Simulation summary

We ran r2SCAN with HSE06 band edges on S on F's site in BaZn(CO3)F2 (P63/m) (remark: further charges may be stable) and found that its (3+/+) thermodynamic transition level above the valence band edge is 1.32 eV, its (3+/+) thermodynamic transition level below the conduction band edge is 5.83 eV, its (+/0) thermodynamic transition level above the valence band edge is 2.09 eV, its (+/0) thermodynamic transition level below the conduction band edge is 5.06 eV, its (0/-) thermodynamic transition level above the valence band edge is 3.04 eV and its (0/-) thermodynamic transition level below the conduction band edge is 4.10 eV.